| Compound | Space group | Functional | Remark | Enthalpy of formation [eV atom⁻¹] |
|---|---|---|---|---|
| Ag2Al2TeS3 | C2 | DFT-PBEsol | - | -0.6 |
| Rh3Ag | Cmmm | DFT-PBEsol | - | 0.3 |
| Rb2TlInTe2 (rubidium thallium indium telluride) | #6 | r2SCAN+SOC | - | -0.7 |
| AlTe | R-3m | HSE06+D3(BJ) | doubtful: it includes the strain energy of another functional's geometry | -0.4 |
| MgY3C | Pm-3m | MACE-MPA-0 (machine-learned potential) | - | -0.2 |
| LiInO2 (lithium indium oxide) | #160 | TM | - | -1.8 |
| ScSbO4 | #14 | r2SCAN+D3(BJ) | - | -2.6 |
| Sc-Ta compound ScTa5 | #189 | TM | - | 0.3 |
| Sb3Al2PAs4 | R3m | LAK | doubtful: it includes the strain energy of another functional's geometry | 0.0 |
| Ba2Sr2AsSe2I | #10 | DFT-HSE06 | - | -1.9 |
| BaAuCuZn | R3m | AM05 | - | -0.3 |
| Cd4Al3GaAs4O4 | #1 | r2SCAN+D3(BJ)-ATM | doubtful: it includes the strain energy of another functional's geometry | -1.0 |
| Al-Ni-In compound AlNi2In | #194 | OFR2 | - | -0.4 |
| BiInO3 | R3c | DFT-r2SCAN | - | -1.5 |
| ZrPt2Ge3 | Pm | PET-OMat-S (machine-learned potential) | doubtful: it relaxed to a cell whose proportions differ from the given one's by over 8% | -0.4 |
| Ti4W | R-3m | PET-OMat-S (machine-learned potential) | - | 0.0 |
| Y-Hf-Ru-Ir compound YHfRuIr | #139 | MACE-MPA-0 (machine-learned potential) | - | -0.8 |
| Cs2MgGeTe4 | I-42m | DFT (LDA) | doubtful: it includes the strain energy of another functional's geometry | -0.7 |
| V4InC2Sb | #187 | DFT-PBEsol | - | -0.4 |
| Sn3S2Se | #71 | optB88-vdW | - | -0.6 |
| PbLaAgSeTe2 | #63 | r2SCAN+SOC | - | -1.0 |
| Sc2Zn3Ge | R-3m | DFT-HSE06 | - | -0.4 |
| Hg2Zn3Se2Te3 | R3m | PET-MAD-S 1.6 (machine-learned potential) | - | -0.5 |
| CsNaCdTe2 (cesium sodium cadmium telluride) | #119 | SCAN+rVV10 | - | -0.9 |
| ZrSc5C3 (zirconium scandium carbide) | #8 | DFT-HSE06 | - | -0.6 |
| Ba3GaO4F | I4/mcm | DFT-HSE06 | - | -2.8 |
| CaRh3SiGe | P-6m2 | AM05 | - | -0.8 |
| Zn3SSe2 | #71 | BEEF-vdW | - | -0.4 |
| NaCu2VSe4 | P-42m | DFT-r2SCAN | - | -0.7 |
| Ba3As2 (barium arsenide) | #164 | DFT-r2SCAN | - | -1.3 |
| Hf2GaN | P63/mmc | PBEsol+SOC | doubtful: it includes the strain energy of another functional's geometry | -1.3 |
| Cd2Zn3S4Se | #160 | DFT-PBEsol | - | -0.7 |